Calculated properties

Crystal & Space group & System & Functional & Remark & Surface energy σ [J m⁻²] \\
\hline
(0 1 0)-oriented Na$_{5}$InO$_{4}$ surface & #59 & 7.6 Å thick layer & PBEsol & - & 0.7 \\
(11$\bar{2}$0)-oriented Pd$_{2}$Cu$_{7}$ surface & #162 & 4.5 Å thick layer & MACE-MPA-0 (machine-learned potential) & - & 1.4 \\
(1 1 0)-oriented NaCuC$_{2}$ surface & #123 & 15.8 Å thick layer & r²SCAN & - & 0.2 \\
(11$\bar{2}$0)-oriented HgGa$_{4}$Sb$_{4}$Te surface & #160 & 4.4 Å thick layer & optPBE-vdW & doubtful: it includes the strain energy of another functional's geometry & 0.4 \\
(11$\bar{2}$0)-oriented ZrAgAl surface & #194 & 9.1 Å thick layer & PET-MAD-S 1.6 (machine-learned potential) & - & 1.6 \\
Ni2CuSb & Fm-3m & (110) surface, 10.4 Å film & HSE12s+SOC & doubtful: it includes the strain energy of another functional's geometry & 1.2 \\
(0 0 1)-oriented HfFeGe surface & #129 & 6.2 Å thick layer & N12 & doubtful: it includes the strain energy of another functional's geometry & 1.3 \\
(1 1 0)-oriented TiNiAg surface & #107 & 8.9 Å thick layer & MACE-MPA-0 (machine-learned potential) & - & 1.4 \\
(11$\bar{2}$0)-oriented ordered Sc$_{2}$Ga$_{0.5}$Al$_{0.5}$N surface & #187 & 6.4 Å thick layer & r²SCAN & - & 1.5 \\
(0 1 0)-oriented LuMoO$_{4}$Cl surface & #2 & 11.9 Å thick layer & CHGNet 0.3.0 (machine-learned potential) & - & 0.2 \\
TaNbMoMn & F-43m & (110) surface, 8.8 Å film & r²SCAN & - & 2.9 \\
(0 0 1)-oriented ReSeTe surface & #216 & 5.1 Å thick layer & MACE-MPA-0 (machine-learned potential) & - & 0.4 \\
YScIr & Pnma & (001) surface, 4.3 Å film & r2SCAN+rVV10 & doubtful: it includes the strain energy of another functional's geometry & 1.1 \\
(0 1 0)-oriented AgH$_{3}$NBr surface & #11 & 5.9 Å thick layer & HISS & doubtful: it includes the strain energy of another functional's geometry & 0.1 \\
(0 1 0)-oriented Sc$_{6}$Cu$_{5}$Zn surface & #65 & 20.5 Å thick layer & HSE06 & doubtful: it includes the strain energy of another functional's geometry & 1.4 \\
La3Bi7 & Cmmm & (010) surface, 13.1 Å film & r2SCAN+SOC & doubtful: it includes the strain energy of another functional's geometry & 0.5 \\